Calculated properties

Compound & Space group & Case & Method & Remark & Result \\
\hline
ordered In₀.₆₂₅Ga₀.₃₇₅Se₀.₅S₀.₅ & #156 & neutral In monovacancy (site 1 of 5), 48-atom cell, from the pure elements & HSE06+D3(BJ) & doubtful: it includes the strain energy of another functional's geometry & energy of formation 3.1 eV \\
rock-salt TiN & Fm-3m & - & optB88-vdW & - & density of states within about 0.4 eV of the Fermi energy 0.430 states/eV per atom \\
Al1 Co2 Ta1 & #225 & - & optB86b-vdW & doubtful & spin polarization near EF -7.51 % \\
Ba2SH2 & P-3m1 & Sb substituting for S, 1 in 6 & PBEsol & doubtful: the moment doesn't fit the electron count, so bands are partly filled on this k-mesh & total spin moment per cell 0.778 Bohr magnetons; max. atomic spin moment ms 0.348 Bohr magnetons \\
C15 YbFe2 & Fd-3m & - & HSE06 & - & density of states within about 0.4 eV of the Fermi energy 0.833 states/eV per atom; spin polarization near EF -76.06 %; max. atomic spin moment ms 2.738 Bohr magnetons \\
Mo2 Nb5 Ta1 W4 & #107 & - & N12 & - & density of states within about 0.4 eV of the Fermi energy 0.741 states/eV per atom; enthalpy of mixing ΔH_mix from the P4/mmm end members Ta₃W₂Mo and Nb₃W₂Mo -0.337 meV atom⁻¹ \\
Al2 In1 P2 Sb1(100) surface & #119 & 4.1 Å film & r2SCAN & - & surface energy 0.6 J/m2 \\
Bi2 Pd3 S2 & #199 & neutral Bi interstitial, 28-atom cell & LDA & - & density of states within about 0.4 eV of the Fermi energy 0.364 states/eV per atom \\